AlTiSc6N8 (Fm-3m, #225)
functional: LDA
electronic density of states near the Fermi level (within about 0.4 eV): 0.130 states/eV per atom

Pt4MoNbSi6 (Pm, #6), point defect Pd_Pt (site 3 of 4), sublattice concentration 1/8
functional: SCAN
electronic density of states near the Fermi level (within about 0.4 eV): 0.206 states/eV per atom

MoTaS2Se2 (P3m1, #156), point defect V_Mo (q = 0), 24-site supercell
functional: LDA
electronic density of states near the Fermi level (within about 0.4 eV): 0.661 states/eV per atom

ordered Sn0.125Ge0.625Si0.25 (R3m, #160), point defect V_Ge (q = 0) (site 4 of 5), 32-site supercell
functional: LDA
electronic density of states near the Fermi level (within about 0.4 eV): 0.192 states/eV per atom

Ga2AgHf (P4/mmm, #123)
functional: LAK
electronic density of states near the Fermi level (within about 0.4 eV): 0.310 states/eV per atom

TaZrSi4 (F222, #22)
functional: RPBE
electronic density of states near the Fermi level (within about 0.4 eV): 0.241 states/eV per atom

Co9S8 (I4/mmm, #139), point defect Co_S (q = 0) (4-fold site), 34-site supercell
functional: PBE
electronic density of states near the Fermi level (within about 0.4 eV): 0.542 states/eV per atom
near-EF spin polarization: 0.14 %
cell spin magnetic moment: 5.395 Bohr magnetons
maximum spin magnetic moment on a single atom: 2.011 Bohr magnetons

InZr2C MAX phase, point defect Zn_In, 25% Zn-doped
functional: RPBE
electronic density of states near the Fermi level (within about 0.4 eV): 0.452 states/eV per atom

Nb3C2I (P-3m1, #164)
functional: PBE
electronic density of states near the Fermi level (within about 0.4 eV): 0.477 states/eV per atom

MoTaS3Se (P3m1, #156), point defect P_S (site 1 of 3), sublattice concentration 1/12
functional: LDA
electronic density of states near the Fermi level (within about 0.4 eV): 0.355 states/eV per atom

SnAgAu2 (Fm-3m, #225)
functional: r²SCAN+rVV10
electronic density of states near the Fermi level (within about 0.4 eV): 0.239 states/eV per atom

Sr2CuAsO6 (Fm-3m)
functional: r2SCAN
electronic density of states near the Fermi level (within about 0.4 eV): 0.466 states/eV per atom

ordered Al0.75In0.25 (R-3m, #166), at a (111) biaxial strain of -1.5%
functional: PBE
electronic density of states near the Fermi level (within about 0.4 eV): 0.446 states/eV per atom

WTaS4 (P-6m2, #187), point defect Sb_S (next to 3 W), 25% Sb-doped
functional: r²SCAN+D3(BJ)
electronic density of states near the Fermi level (within about 0.4 eV): 0.624 states/eV per atom

RuZrSr2O6 (I4/m, #87)
functional: PBEsol
electronic density of states near the Fermi level (within about 0.4 eV): 0.290 states/eV per atom
near-EF spin polarization: -68.98 %
maximum spin magnetic moment on a single atom: 1.062 Bohr magnetons

Co2Cr3FeO8 (R-3m)
functional: PBE
remark: not the ground state; doubtful
electronic density of states near the Fermi level (within about 0.4 eV): 0.478 states/eV per atom
near-EF spin polarization: -23.45 %